DFT results

La2Zn6SiGe (Amm2)
functional: r2SCAN meta-GGA
calculated E_gap: 0.00 eV

SrSiNbVO8 (P3)
functional: mBEEF
calculated minimum vertical band gap: 3.404 eV

neodymium aluminum silicide NdAlSi2 (P-3m1), +2.4% biaxial strain in the (0001) plane, other dimensions held
functional: BLYP+U+SOC
total magnetic moment per atom: 0.76 Bohr magnetons per atom

Ga3N2Sb (R32)
functional: r2SCAN+rVV10
directionally averaged hole effective mass (harmonic mean): 1.777 m_0